First-principles data

formula & space group & case & theory & remark & result \\
\hline
tetragonal Pb₄CdS₅ (110) & I4, #79 & 19.4 Å thick film & DFT (r2SCAN) & - & E_vac − E_CBM 3.1 eV \\
trigonal TaPt₃Se₆Te₂ & P3m1, #156 & platinum-site vanadium (site 1 of 3), sublattice concentration 1/9 & r2SCAN+D3(BJ) & doubtful: the cells may be in different spin or electronic states, so their differences needn't come from the stated change & density of states N(E) averaged over approximately E_F ± 0.4 eV 0.361 states/eV per atom \\
rhombohedral BaAu₂Sn (10-10) & R-3m, #166 & 8.2 Å thick film & r2SCAN+SOC & - & workfunction 3.4 eV \\
triclinic MgZr₆N & P-1, #2 & - & HSE03+SOC & - & density of states N(E) averaged over approximately E_F ± 0.4 eV 0.745 states/eV per atom \\
Pb4SSe2Te & P4/mmm & (110) surface, 9.2 Å film & hybrid DFT (HSE06) & - & ionization potential 4.5 eV \\
In2Ga5Sb7 & I-4m2 & B substituting for Ga (site 2 of 3), 1 in 10 & DFT (r2SCAN) & - & theoretical electronic gap between occupied and empty levels 0.161 eV \\
Hf2Zr4FeSn2 & Amm2 & - & PET-OMat-S (machine-learned potential) & - & formation enthalpy -0.4 eV atom⁻¹ \\
monoclinic As₂S₂Se & P2₁/c, #14 & atomically thin sheet, 1-layer & r2SCAN+D3(BJ) & - & ionization potential 5.9 eV \\
monoclinic double perovskite Sr₂InNbO₆ & - & niobium-site germanium, sublattice concentration 1/4 & hybrid DFT (HSE06) & doubtful: it includes the strain energy of another functional's geometry & substitutional energy 7.0 eV \\
Pb2SnSSe2 & Imm2 & (100) surface, 4.2 Å film & SCAN & - & ionization potential 4.9 eV \\
hexagonal CaHgSn (10-10) & P6₃mc, #186 & 16.6 Å thick film & r2SCAN+SOC & - & density of states N(E) averaged over approximately E_F ± 0.2 eV 0.309 states/eV per atom \\
monoclinic Cd₂Mg₃HgZn₂S₈ & C2, #5 & - & DFT (r2SCAN) & - & mass per unit volume 4.024 g/cm^3; nearest-neighbor distance averaged over all atoms 2.401 Å; lattice constant a 8.036 Å; b lattice parameter 11.32 Å; length of lattice vector c 8.037 Å; conventional unit-cell parameter β 90.02 ° \\
tetragonal SnCdSe₂ & P4/mmm, #123 & - & DFT (r2SCAN) & - & density of states N(E) averaged over approximately E_F ± 0.2 eV 0.170 states/eV per atom; mean carrier speed at the Fermi energy 7.579 10⁵ m/s \\
tetragonal RbAuC₂ (110) & P4/mmm, #123 & 6.3 Å thick film & mBEEF & - & theoretical electronic band gap 2.7 eV \\
ZrTi5Pt4Ni2 & Pm & - & DFT-PBEsol & - & density of states N(E) averaged over approximately E_F ± 0.4 eV 0.814 states/eV per atom \\
monoclinic HfVSnS₆ & Cm, #8 & atomically thin sheet, 1-layer & N12 & doubtful: it includes the strain energy of another functional's geometry & formation enthalpy -0.8 eV atom⁻¹ \\
tetragonal ordered Hf₀.₈Ti₀.₂N (100) & I4/m, #87 & 7.0 Å thick film & MS1 & - & density of states N(E) averaged over approximately E_F ± 0.2 eV 0.418 states/eV per atom \\
orthorhombic RbKAuSb & Amm2, #38 & gold-site nickel, sublattice concentration 1/8 & DFT (r2SCAN) & - & total magnetic moment per cell 1 μB; maximum local spin moment 0.862 μB \\
Bi3S4 & R-3m & sheet, 2 layers & HSE06+D3(BJ) & doubtful & workfunction 4.8 eV \\
Au2Ga2Sn & P63/mmc & (0001) surface, 12.8 Å film & r2SCAN+SOC & doubtful & density of states N(E) averaged over approximately E_F ± 0.2 eV 0.407 states/eV per atom \\
Mg3Ir2PtIn3 & P-62m & neutral Pt-on-Ir antisite, 27-atom cell & DFT (r2SCAN) & - & density of states N(E) averaged over approximately E_F ± 0.4 eV 0.396 states/eV per atom \\
cubic GaP & - & gallium-site zirconium, sublattice concentration 1/16 & DFT-PBEsol & doubtful: the moment doesn't fit the electron count, so bands are partly filled on this k-mesh & total magnetic moment per cell 0.852 μB; maximum local spin moment 0.323 μB \\
luzonite Cu₃AsS₄ & - & arsenic-site nickel, sublattice concentration 1/5 & DFT (r2SCAN) & - & density of states N(E) averaged over approximately E_F ± 0.4 eV 0.318 states/eV per atom \\
orthorhombic MgHfZrIn & Pmmm, #47 & - & MS0 & doubtful: it includes the strain energy of another functional's geometry & ΔH_mix relative to MgZr₂In (P4/mmm) and MgHf₂In (P4/mmm) -3.332 meV per atom \\